Simulation summary

a-InGaZnO (In:Ga:Zn = 3:1:1), O atom (bonded to 2 In and 2 Ga at 1.99 to 2.32 Å), quenched sample no. 8, free of defects by DFT (r2SCAN) (remark: such values missed their lab check; a learned potential made the glass) -> quadrupole coupling C_Q of ¹⁷O -2.41 MHz, field-gradient asymmetry η 0.18
non-crystalline Ga-Zn oxide of metal composition Ga:Zn = 1:1, O atom (bonded to 2 Ga and 1 Zn; 2.46 Å from the defect) at interstitial H (charge -1; as H on metal; nearest metals Zn at 1.6 Å, Ga at 1.8 Å, Zn at 2.4 Å, Ga at 3.0 Å and Zn at 3.1 Å) by DFT (r2SCAN) (remark: such values missed their lab check; a learned potential made the glass; usually not the lowest form at this charge) -> quadrupole coupling C_Q of ¹⁷O 5.25 MHz, field-gradient asymmetry η 0.72
non-crystalline In-Zn oxide of metal composition In:Zn = 1:5, O atom (bonded to 1 In and 3 Zn; 3.51 Å from the defect) at an O vacancy (charge +2; the missing O was bonded to 4 Zn; nearest metals Zn at 2.1 Å, Zn at 2.4 Å, Zn at 2.5 Å, Zn at 3.1 Å and Zn at 3.2 Å) by HSE06 on r2SCAN geometries (remark: such values missed their lab check; a learned potential made the glass; includes a lasting rearrangement of the glass) -> quadrupole coupling C_Q of ¹⁷O -2.32 MHz
non-crystalline In-Ga oxide of metal composition In:Ga = 1:2, O atom (bonded to 2 In and 1 Ga at 1.85 to 2.16 Å), quenched sample no. 6, free of defects by DFT (r2SCAN) (remark: such values missed their lab check; a learned potential made the glass) -> quadrupole coupling C_Q of ¹⁷O 5.15 MHz, field-gradient asymmetry η 0.24
amorphous In-Ga-Zn oxide (In:Ga:Zn = 1:1:2), O atom (bonded to 2 In, 1 Ga and 1 Zn at 1.91 to 2.17 Å), defect-free, quenched sample 7 by DFT (r2SCAN) (remark: such values missed their lab check; a learned potential made the glass) -> quadrupole coupling C_Q of ¹⁷O -1.02 MHz, field-gradient asymmetry η 0.53
a-InGaZnO (In:Ga:Zn = 3:2:1), O atom (bonded to 1 In, 2 Ga and 1 Zn at 1.93 to 2.38 Å), quenched sample no. 4, free of defects by HSE06 on r2SCAN geometries (remark: such values missed their lab check; a learned potential made the glass) -> quadrupole coupling C_Q of ¹⁷O -1.29 MHz
a-InGaZnO (In:Ga:Zn = 2:1:3), O atom (bonded to 2 In and 1 Zn; 3.10 Å from the defect) at an O vacancy (charge 0; the missing O was bonded to 1 In and 2 Zn; nearest metals Zn at 1.2 Å, In at 1.8 Å, Zn at 2.5 Å, Zn at 3.3 Å and Zn at 3.3 Å) by HSE06 on r2SCAN geometries (remark: such values missed their lab check; a learned potential made the glass) -> quadrupole coupling C_Q of ¹⁷O 5.45 MHz
amorphous-phase InGaZnO₄, O atom (bonded to 1 In, 1 Ga and 2 Zn; 2.63 Å from the defect) at an O vacancy with one H 3.5 Å away (charge -1; as H on metal; the missing O was bonded to 3 In and 1 Zn; the metals nearest to the vacant site are Zn at 1.5 Å, Zn at 1.7 Å, Zn at 1.8 Å, Zn at 2.4 Å and Zn at 3.2 Å) by DFT (r2SCAN) (remark: such values missed their lab check; a learned potential made the glass; metals trap two of the electrons, and in HSE06 such forms are almost never as stable as charge +1; includes a lasting rearrangement of the glass) -> quadrupole coupling C_Q of ¹⁷O -3.80 MHz, field-gradient asymmetry η 0.65
non-crystalline In-Ga oxide of metal composition In:Ga = 1:1, O atom (bonded to 2 In and 1 Ga; 3.54 Å from the defect) at an O vacancy holding two H (charge +2; as one H on metal and a hydroxyl; the missing O was bonded to 3 In and 1 Ga; nearest metals In at 2.0 Å, In at 2.2 Å, Ga at 2.4 Å, In at 2.8 Å and In at 3.8 Å) by DFT (r2SCAN) (remark: such values missed their lab check; a learned potential made the glass; the sign means little, as η is near 1) -> quadrupole coupling C_Q of ¹⁷O 4.14 MHz, field-gradient asymmetry η 0.98
a-InGaZnO (In:Ga:Zn = 1:2:1), O atom (bonded to 3 Ga at 1.86 to 1.89 Å), quenched sample no. 5, free of defects by DFT (r2SCAN) (remark: such values missed their lab check; a learned potential made the glass) -> quadrupole coupling C_Q of ¹⁷O 5.67 MHz, field-gradient asymmetry η 0.38
amorphous Ga-Zn oxide (Ga:Zn = 5:1), O atom (bonded to 3 Ga and 1 Zn; 3.76 Å from the defect) at an O vacancy (charge +2; the missing O was bonded to 3 Ga; nearest metals Ga at 2.2 Å, Ga at 2.4 Å, Ga at 2.5 Å, Ga at 2.5 Å and Ga at 2.8 Å) by LAK on r2SCAN geometries (remark: such values missed their lab check; a learned potential made the glass; includes a lasting rearrangement of the glass) -> quadrupole coupling C_Q of ¹⁷O 3.43 MHz
non-crystalline Ga-Zn oxide of metal composition Ga:Zn = 1:2, O atom (bonded to 4 Zn; 3.28 Å from the defect) at an O vacancy holding one H (charge +1; as H on metal; the missing O was bonded to 1 Ga and 2 Zn; nearest metals Ga at 1.8 Å, Zn at 1.9 Å, Zn at 2.4 Å, Zn at 3.3 Å and Zn at 3.4 Å) by DFT (r2SCAN) (remark: such values missed their lab check; a learned potential made the glass) -> quadrupole coupling C_Q of ¹⁷O 2.53 MHz, field-gradient asymmetry η 0.43
amorphous In-Ga-Zn oxide (In:Ga:Zn = 1:3:2), O atom (bonded to 1 In and 3 Ga at 1.88 to 2.39 Å), defect-free, quenched sample 8 by DFT (r2SCAN) (remark: such values missed their lab check; a learned potential made the glass) -> quadrupole coupling C_Q of ¹⁷O 3.13 MHz, field-gradient asymmetry η 0.78
amorphous In-Zn oxide (In:Zn = 1:2), O atom (bonded to 3 In and 1 Zn; 2.95 Å from the defect) at an O vacancy holding one H (charge -1; as H on metal; the missing O was bonded to 5 Zn; nearest metals Zn at 1.8 Å, Zn at 1.9 Å, Zn at 2.1 Å, Zn at 2.2 Å and Zn at 2.3 Å) by HSE06 on r2SCAN geometries (remark: such values missed their lab check; a learned potential made the glass; it may ionize in a larger cell; metals trap two of the electrons, and in HSE06 such forms are almost never as stable as charge +1) -> quadrupole coupling C_Q of ¹⁷O 2.63 MHz
non-crystalline In-Ga oxide of metal composition In:Ga = 1:5, O atom (bonded to 3 Ga; to 1 In and 3 Ga without the defect; 3.93 Å from the defect) at an O vacancy (charge +2; the missing O was bonded to 1 In and 2 Ga; nearest metals Ga at 2.5 Å, In at 2.7 Å, In at 3.4 Å, Ga at 3.6 Å and Ga at 3.7 Å) by DFT (r2SCAN) (remark: such values missed their lab check; a learned potential made the glass; includes a lasting rearrangement of the glass) -> quadrupole coupling C_Q of ¹⁷O 5.40 MHz, field-gradient asymmetry η 0.17
non-crystalline In-Zn oxide of metal composition In:Zn = 5:1, O atom (bonded to 3 In and 1 Zn; 3.15 Å from the defect) at an O vacancy with one H 2.1 Å away (charge -1; as H on metal; the missing O was bonded to 3 In; the metals nearest to the vacant site are In at 1.7 Å, In at 1.8 Å, In at 2.2 Å, In at 3.6 Å and In at 3.9 Å) by LAK on r2SCAN geometries (remark: such values missed their lab check; a learned potential made the glass; the structure isn't a minimum in HSE06; metals trap two of the electrons, and in HSE06 such forms are almost never as stable as charge +1) -> quadrupole coupling C_Q of ¹⁷O -0.71 MHz
non-crystalline In-Ga oxide of metal composition In:Ga = 2:1, O atom (bonded to 2 In and 1 Ga; 3.39 Å from the defect) at interstitial H (charge -1; as a hydroxyl; nearest metals Ga at 2.4 Å, In at 2.6 Å, Ga at 2.8 Å, In at 3.0 Å and In at 3.1 Å) by DFT (r2SCAN) (remark: such values missed their lab check; a learned potential made the glass; metals trap two of the electrons, and in HSE06 such forms are almost never as stable as charge +1) -> quadrupole coupling C_Q of ¹⁷O 5.82 MHz, field-gradient asymmetry η 0.85
non-crystalline Ga-Zn oxide of metal composition Ga:Zn = 1:5, O atom (bonded to 1 Ga and 2 Zn; 2.79 Å from the defect) at an O vacancy (charge 0; the missing O was bonded to 2 Ga and 1 Zn; nearest metals Ga at 1.6 Å, Ga at 1.8 Å, Zn at 2.5 Å, Zn at 3.0 Å and Zn at 3.4 Å) by LAK on r2SCAN geometries (remark: such values missed their lab check; a learned potential made the glass) -> quadrupole coupling C_Q of ¹⁷O 4.53 MHz
non-crystalline Ga-Zn oxide of metal composition Ga:Zn = 2:1, O atom (bonded to 2 Ga and 1 Zn; 3.63 Å from the defect) at an O vacancy (charge 0; the missing O was bonded to 2 Ga and 1 Zn; nearest metals Ga at 1.5 Å, Ga at 1.7 Å, Zn at 2.6 Å, Zn at 3.2 Å and Ga at 3.6 Å) by HSE06 on r2SCAN geometries (remark: such values missed their lab check; a learned potential made the glass) -> quadrupole coupling C_Q of ¹⁷O 5.97 MHz
a-InGaZnO (In:Ga:Zn = 2:1:1), O atom (bonded to 2 In and 1 Ga; to 2 In, 1 Ga and 1 Zn without the defect; 2.45 Å from the defect) at an O vacancy (charge +2; the missing O was bonded to 1 In, 2 Ga and 1 Zn; nearest metals Ga at 2.1 Å, Ga at 2.3 Å, In at 2.7 Å, Ga at 3.0 Å and Zn at 3.0 Å) by DFT (r2SCAN) (remark: such values missed their lab check; a learned potential made the glass; includes a lasting rearrangement of the glass) -> quadrupole coupling C_Q of ¹⁷O 5.21 MHz, field-gradient asymmetry η 0.42
amorphous In-Ga-Zn oxide (In:Ga:Zn = 2:1:2), O atom (bonded to 3 In and 1 Zn; 3.39 Å from the defect) at an O vacancy (charge 0; the missing O was bonded to 2 In and 1 Ga; nearest metals In at 1.5 Å, In at 2.0 Å, Ga at 2.1 Å, Ga at 3.2 Å and Zn at 3.4 Å) by DFT (r2SCAN) (remark: such values missed their lab check; a learned potential made the glass) -> quadrupole coupling C_Q of ¹⁷O -1.87 MHz, field-gradient asymmetry η 0.07
non-crystalline In-Ga oxide of metal composition In:Ga = 3:1, O atom (bonded to 4 In; 2.83 Å from the defect) at an O vacancy (charge 0; the missing O was bonded to 2 In and 2 Ga; nearest metals Ga at 1.5 Å, Ga at 1.7 Å, In at 2.5 Å, In at 2.7 Å and In at 3.6 Å) by LAK on r2SCAN geometries (remark: such values missed their lab check; a learned potential made the glass) -> quadrupole coupling C_Q of ¹⁷O 1.48 MHz
non-crystalline In-Zn oxide of metal composition In:Zn = 2:1, O atom (of a hydroxyl; neighbours In at 2.22 Å (which has 5 O), In at 2.30 Å (5 O), In at 2.44 Å (6 O); H at 0.975 Å; 0.98 Å from the defect) at two interstitial H from a split H2 (charge 0; as one H on metal and a hydroxyl; the metals nearest to either H are Zn at 1.7 Å, In at 2.1 Å, In at 2.6 Å, In at 2.8 Å and In at 2.9 Å) by DFT (r2SCAN) (remark: such values missed their lab check; a learned potential made the glass) -> quadrupole coupling C_Q of ¹⁷O -5.22 MHz, field-gradient asymmetry η 0.38
amorphous In2O3, O atom (bonded to 4 In; 3.45 Å from the defect) at interstitial H (charge +1; as a hydroxyl; nearest metals In at 2.6 Å, In at 2.6 Å, In at 2.6 Å, In at 2.7 Å and In at 2.8 Å) by DFT (r2SCAN) (remark: such values missed their lab check; a learned potential made the glass) -> quadrupole coupling C_Q of ¹⁷O -2.73 MHz, field-gradient asymmetry η 0.46
amorphous-phase Ga₂O₃, O atom (bonded to 3 Ga; 2.80 Å from the defect) at an O vacancy holding two H (charge 0; as two H on metals; the missing O was bonded to 3 Ga; nearest metals Ga at 1.9 Å, Ga at 2.2 Å, Ga at 2.6 Å, Ga at 2.7 Å and Ga at 2.9 Å) by HSE06 on r2SCAN geometries (remark: such values missed their lab check; a learned potential made the glass) -> quadrupole coupling C_Q of ¹⁷O 4.95 MHz
a-InGaZnO (In:Ga:Zn = 1:3:6), O atom (bonded to 1 Ga and 3 Zn; 3.89 Å from the defect) at an O vacancy with one H 2.5 Å away (charge -1; as H on metal; the missing O was bonded to 1 Ga and 2 Zn; the metals nearest to the vacant site are Zn at 1.3 Å, Ga at 1.7 Å, Ga at 2.8 Å, Zn at 2.9 Å and Zn at 3.4 Å) by DFT (r2SCAN) (remark: such values missed their lab check; a learned potential made the glass; metals trap two of the electrons, and in HSE06 such forms are almost never as stable as charge +1) -> quadrupole coupling C_Q of ¹⁷O 3.14 MHz, field-gradient asymmetry η 0.55
amorphous In-Ga-Zn oxide (In:Ga:Zn = 1:4:1), O atom (bonded to 1 In and 2 Ga; 3.57 Å from the defect) at interstitial H (charge -1; as a hydroxyl; nearest metals Zn at 2.4 Å, Ga at 2.5 Å, Zn at 2.6 Å, Ga at 2.6 Å and In at 3.1 Å) by LAK on r2SCAN geometries (remark: such values missed their lab check; a learned potential made the glass; metals trap two of the electrons, and in HSE06 such forms are almost never as stable as charge +1; includes a lasting rearrangement of the glass) -> quadrupole coupling C_Q of ¹⁷O 2.87 MHz
a-InGaZnO (In:Ga:Zn = 2:3:1), O atom (bonded to 3 In and 1 Ga; 2.71 Å from the defect) at interstitial H (charge -1; as H on metal; nearest metals Ga at 1.6 Å, In at 2.0 Å, Zn at 3.0 Å, Ga at 3.1 Å and In at 3.5 Å) by HSE06 on r2SCAN geometries (remark: such values missed their lab check; a learned potential made the glass; usually not the lowest form at this charge; includes a lasting rearrangement of the glass) -> quadrupole coupling C_Q of ¹⁷O -2.72 MHz
non-crystalline In-Zn oxide of metal composition In:Zn = 1:3, O atom (bonded to 1 In and 3 Zn; 3.03 Å from the defect) at interstitial H (charge +1; as a hydroxyl; nearest metals Zn at 2.4 Å, In at 2.5 Å, Zn at 2.5 Å, In at 2.6 Å and Zn at 3.0 Å) by HSE06 on r2SCAN geometries (remark: such values missed their lab check; a learned potential made the glass) -> quadrupole coupling C_Q of ¹⁷O -2.11 MHz
a-InGaZnO (In:Ga:Zn = 1:1:4), O atom (bonded to 4 Zn; 3.29 Å from the defect) at an O vacancy holding one H (charge +1; as H on metal; the missing O was bonded to 1 In and 2 Zn; nearest metals Zn at 1.7 Å, Zn at 1.7 Å, Zn at 2.8 Å, In at 3.0 Å and In at 3.3 Å) by HSE06 on r2SCAN geometries (remark: such values missed their lab check; a learned potential made the glass; includes a lasting rearrangement of the glass) -> quadrupole coupling C_Q of ¹⁷O 2.65 MHz